Simulation summary

According to rev-vdW-DF2, atomic hydrogen adsorbed on iridium (211) with hydrogen preadsorbed at 5.5 atoms/nm² (1.09 nm² cell) has a shortest H–Ir bond length between adsorbate and surface of 1.75 Å.
At the rev-vdW-DF2 level, atomic H adsorbed on Si-terminated IrSi(011) (axes b < a < c) precovered with 5.1 Cl per nm² (1.57 nm² cell) shows a shortest H–Ir bond length between adsorbate and surface of 1.60 Å.